Computed values

rhombohedral rubidium potassium plutonium iodide Rb3K3PuI8 in R-3m
functional: r2SCAN+U
site moments (Pu): 5.71 μB

monoclinic Li2Mo(PO4)2 in Cc
functional: r2SCAN+U
formation energy: -2.44 eV per atom

triclinic CuAl2Se3S in P1
functional: r²SCAN
electrons per atom (filled shells, Cu 3d): 9.6
band centre from the Fermi level (filled shells, Cu 3d): -2.11 eV
electrons per atom (filled shells, Al 3p): 1.6
electrons per atom (filled shells, Se 4p): 4.6
band centre from the Fermi level (filled shells, Se 4p): -2.51 eV
electrons per atom (filled shells, S 3p): 4.8

triclinic C12H13ClO4 in P-1
functional: HSE06
computed least direct gap: 3.87 eV
computed band gap with spin-orbit coupling: 3.87 eV